Calculated properties

tetragonal BaSr$_{2}$Mg (P4/mmm), on the lattice of BaSr2Zn
functional: DFT (LDA)
DOS within ~0.2 eV of E$_{F}$: 1.273 states/eV per atom
mean magnitude of the group velocity on the Fermi surface: 2.604 10⁵ m/s

rhombohedral GST124 (GeSb$_{2}$Te$_{4}$) (R3m), -2% biaxial strain in the (0001) plane
functional: HSE12s
calculated VBM–CBM gap: 0.19 eV

orthorhombic K$_{2}$MgZnAu$_{2}$Se$_{4}$ (C222)
functional: PET-OMat-S+D3(BJ) (machine-learned potential)
remark: doubtful: the cell and its end members may not have kept one structure
formation energy referenced to the P2/c phases of KMgAuSe$_{2}$ and KZnAuSe$_{2}$: 2.711 meV/atom

orthorhombic IrPt$_{2}$ (Immm)
functional: hybrid DFT (HSE06)
calculated VBM–CBM gap: 0.00 eV

cubic Sc$_{2}$RuCo (Fm$\bar{3}$m)
functional: DFT-PBEsol
atomic volume: 15.2 Å³/atom

rhombohedral GaScO$_{3}$ (R3c)
functional: DFT-PBEsol
formation energy from the elements: -2.74 eV per atom

Ca2ScNbO6 (R-3)
functional: hybrid DFT (HSE06)
formation energy from the elements: -3.23 eV per atom

RbNaMg2As2 (P4mm), on the lattice of KNaMg2As2
functional: MN15
calculated direct gap E$_{g}$,dir: 2.958 eV

monoclinic Tl$_{2}$HSBr (P2$_{1}$/m)
functional: DFT-PBEsol
m$_{h}$* (harmonic average over directions): 0.439 m_0
Hill shear modulus: 5.77 GPa
E$_{VRH}$: 15.67 GPa
Poisson's ratio (Voigt–Reuss–Hill average): 0.358
aggregate compressional wave velocity V$_{P}$: 1.950 km/s

tetragonal AlRh$_{2}$Si (P4/mmm)
functional: DFT (r2SCAN)
product of resistivity and electron mean free path in the ab plane: 14.09 10⁻¹⁶ Ω m²
c-axis resistivity scaling figure of merit (ρ$_{0λ}$): 9.597 10⁻¹⁶ Ω m²

monoclinic SnSTe (C2/m), +0.8% biaxial strain in the (100) plane
functional: r²SCAN+rVV10
lowest zone-center optical phonon frequency (negative if imaginary): 60.38 cm-1

monoclinic Ra$_{2}$BaSr$_{3}$Se$_{6}$ (Cm)
functional: hybrid DFT (HSE06)
formation energy from the elements: -2.20 eV per atom

trigonal ScInN$_{2}$ (P3m1), -1.5% uniaxial strain along [1-100]
functional: MS-B86bl
strain energy per atom: 1.288 meV/atom
uniaxial stress (tension positive): -1.701 GPa

monoclinic Hf$_{2}$H$_{4}$Se$_{3}$S (Cm)
functional: SevenNet-0+D3(BJ) (machine-learned potential)
remark: doubtful: it relaxed to a cell whose proportions differ from the given one's by over 8%
formation energy from the elements: -0.86 eV per atom

orthorhombic W$_{2}$Ti (Cmcm)
functional: MACE-MPA-0 (machine-learned potential)
lowest zone-center optical phonon frequency (negative if imaginary): 111.0 cm-1

Zn4SSeTe2 (I-42m)
functional: DFT (r2SCAN)
lowest zone-center optical phonon frequency (negative if imaginary): 66.48 cm-1
mean κ$_{lat}$ (T = 300 K): 10.85 W/m-K
in-plane (⊥ c) lattice thermal conductivity at 300 K: 11.18 W/m-K
directionally averaged lattice thermal conductivity at 300 K without isotope scattering: 11.29 W/m-K

trigonal RbLaSnBr$_{6}$ (P312), -1% biaxial strain in the (11-20) plane
functional: DFT (r2SCAN)
remark: without LO-TO splitting
top zone-centre optical mode: 164 cm-1

cubic Ca$_{2}$PdAu (Fm$\bar{3}$m)
functional: DFT (r2SCAN)
a: 7.117 Å
crystal density: 7.068 g/cm3
mean distance to the closest neighbouring atom: 3.082 Å

orthorhombic TiMoSi (Fmmm)
functional: DFT (LDA)
DOS within ~0.2 eV of E$_{F}$: 0.862 states/eV per atom

BeZnGeSiAs4 (I-4)
functional: HSE03
remark: without LO-TO splitting
top zone-centre optical mode: 509 cm-1

orthorhombic MgB$_{2}$C$_{2}$ (Pnnm), +1.8% shear strain between [010] and [001]
functional: r²SCAN+D3(BJ)-ATM
strain energy per atom: 0.640 meV/atom
shearing stress (τ): 1.251 GPa

tetragonal ditantalum silicide (Ta$_{2}$Si) (I4/mcm), -1.5% biaxial strain in the (001) plane
functional: PET-OMAD-S (machine-learned potential)
remark: without LO-TO splitting
top zone-centre optical mode: 403 cm-1

cubic calcium chloride (CaCl$_{2}$) (Fm$\bar{3}$m)
functional: DFT (r2SCAN)
a: 6.702 Å
crystal density: 2.449 g/cm3
mean distance to the closest neighbouring atom: 2.902 Å
average distance between Ca and its 8 nearest neighbours: 2.902 Å
expt.: CaCl2 (hydrophilite, Pnnm): density 2.152 g/cm³ (288 K)

monoclinic La$_{3}$LuN$_{2}$Se$_{2}$F$_{2}$ (Cm)
functional: HSE12
calculated VBM–CBM gap: 2.99 eV

rhombohedral Ag$_{2}$PbSnCl$_{6}$ (R3)
functional: r²SCAN+SOC
formation energy from the elements: -0.96 eV per atom

monoclinic SnHfSi$_{2}$O$_{8}$ (C2/m)
functional: DFT (r2SCAN)
m$_{h}$* (harmonic average over directions): 1.549 m_0

Pt5Al (Cmmm)
functional: DFT-PBEsol
DOS within ~0.2 eV of E$_{F}$: 0.817 states/eV per atom
Hill shear modulus: 86.53 GPa
E$_{VRH}$: 233.9 GPa
Poisson's ratio (Voigt–Reuss–Hill average): 0.352
aggregate compressional wave velocity V$_{P}$: 4.482 km/s
polycrystalline transverse sound velocity: 2.143 km/s

tetragonal HfPdCuSn$_{2}$ (I$\bar{4}$m2)
functional: DFT (r2SCAN)
lowest zone-center optical phonon frequency (negative if imaginary): 55.86 cm-1

orthorhombic In$_{3}$As$_{2}$Sb (Pmn2$_{1}$)
functional: PET-MAD-S 1.6 (machine-learned potential)
remark: metallic, and in good metals electrons carry most of the heat; the lattice part leaves out scattering by electrons, so may be too high
lowest zone-center optical phonon frequency (negative if imaginary): 35.52 cm-1
mean κ$_{lat}$ (T = 300 K): 10.10 W/m-K
directionally averaged lattice thermal conductivity at 300 K without isotope scattering: 10.12 W/m-K

rhombohedral RbCsBr$_{2}$ (R$\bar{3}$m)
functional: PET-OMat-S (machine-learned potential)
atomic volume: 46.8 Å³/atom

rhombohedral CrPbS$_{2}$ (R$\bar{3}$m)
functional: hybrid DFT (HSE06)
calculated VBM–CBM gap: 0.00 eV

tetragonal Cs$_{4}$RbCuO$_{2}$Te (P4/mmm)
functional: DFT-PBEsol
lowest zone-center optical phonon frequency (negative if imaginary): 27.18 cm-1